First-principles data

tetragonal NiPtZn2(102) surface (P4/mmm, tetragonal), ISPIN = 1 / r2SCAN meta-GGA / surface formation energy: 1.54 J/m^2
MgSc6Hf(AsO4)8 (I-42m), (102) surface / r2SCAN meta-GGA / surface formation energy: 1.75 J/m^2
Li4BaSrCaSi2N6 (C2), (001) surface / r2SCAN meta-GGA (remark: may be polar) / surface formation energy: 1.05 J/m^2
rhombohedral Zn2Ga2O5(11-26) surface (R3m, rhombohedral) / r2SCAN meta-GGA / surface formation energy: 1.27 J/m^2